When monoclinic AlAu (P2_1/m, No. 11) is calculated with r2SCAN, the volume-specific absorption cross-section σ_abs/V of a small sphere in H₂O (400–700 nm) is 11 μm²/μm³ and the volume-specific absorption cross-section σ_abs/V of a small sphere in H₂O (700–1350 nm) is 4.8 μm²/μm³.